HSE06-D3(BJ)//r2SCAN+rVV10 run on hydroxylated α-Al2O3(0001), with 15.3 bridging OH per nm², reaction O-InMe2* + H2O → O-InMe(OH)* + CH4 (co-reactant's ligand exchange; following O-H* + InMe3 → O-InMe2* + CH4; the grafted In is bonded to one O and one OH of the surface), 1.37 nm² cell (remark: not checked against measurements) finished: adsorption energy before reaction (negative if bound) = -0.68 eV, reaction energy (from the separated reactants to the separated products) = -0.66 eV, reaction energy (from the separated reactants to the separated products, at the best site found) = -1.03 eV, reaction energy (from the separated reactants to the adsorbed products, before desorption) = -0.88 eV, desorption energy of the gaseous product = 0.22 eV
HSE06-D3(BJ)//r2SCAN+rVV10 with a ωB97M-V cluster correction run on α-cristobalite SiO2(101) surface with 4.9 single silanol groups/nm², reaction O-GaMe2* + tBuOH → O-GaMe(OtBu)* + CH4 (co-reactant's ligand exchange; following O-H* + GaMe3 → O-GaMe2* + CH4; the grafted Ga is bonded to one O and one OH of the surface), in-plane supercell area of 1.63 nm² (remark: not checked against measurements) finished: adsorption energy before reaction (negative if bound) = -1.02 eV, reaction energy (from the separated reactants to the separated products) = -0.69 eV, reaction energy (from the separated reactants to the adsorbed products, before desorption) = -0.97 eV, desorption energy of the gaseous product = 0.28 eV
r2SCAN+rVV10 run on θ-TaN(0001) with 1 ML NH on the bulk-continuation N sites, reaction N-H* + Hf(NMe2)4 → N-Hf(NMe2)3* + HNMe2 (first ligand exchange), A = 0.89 nm² per surface cell (remark: not checked against measurements; its electronic state is in doubt) finished: adsorption energy before reaction (negative if bound) = -1.03 eV, reaction energy (from the separated reactants to the separated products) = -1.29 eV, reaction energy (from the separated reactants to the separated products, at the best site found) = -1.43 eV, reaction energy (from the separated reactants to the adsorbed products, before desorption) = -1.06 eV
HSE06-D3(BJ)//r2SCAN+rVV10 run on Ge(110), with one F on each top Ge atom, etch step (*Ge)(*GeF)2GeF + H2O(g) → (*Ge)(*GeF)2Ge(OH) + HF(g) (H2O replacing F), 1.36 nm² cell (remark: not checked against measurements) finished: adsorption energy before reaction (negative if bound) = -0.48 eV, reaction energy (from the separated reactants to the separated products) = 0.01 eV, reaction energy (from the separated reactants to the adsorbed products, before desorption) = -0.12 eV, desorption energy of the gaseous product = 0.12 eV